The Cd_Ga defect in monoclinic gallium sesquioxide (octahedral Ga position, defect charge -1, N_defect = 1 x 10^20 cm^-3, carrier scattering of phonons omitted) was studied in HSE06 (partly with r2SCAN force constants) + T-matrix and Boltzmann transport (remark: the same calculation in r2SCAN missed its lab check on dopants that give free carriers; the defect's scattering is probably a little low; the longest shear waves are probably too slow), where its mean phonon-defect scattering rate (1 THz) equals 0.23 ns⁻¹. Within r2SCAN + T-matrix and Boltzmann transport, the Pt_In defect in IGZO (ZnInGaO4) [#160] (ordered host, 1×10²⁰ defects per cm³ in charge state +1, excluding free-carrier scattering) (remark: this method missed its lab check on dopants that give free carriers; the defect's scattering is probably a little low; the real, disordered material conducts heat much less well) is found to have a mean phonon-defect scattering rate (0.5 THz) of 0.016 ns⁻¹, a mean phonon-defect scattering rate (1 THz) of 0.24 ns⁻¹ and a mean phonon-defect scattering rate (1.5 THz) of 1.3 ns⁻¹.